Calculated properties

| formula | symmetry | method | directional harmonic mean hole mass ⟨1/m_h*⟩⁻¹ [m_0] |
|---|---|---|---|
| TiSi2O6 | C2 | GGA-PBE | 2.675 |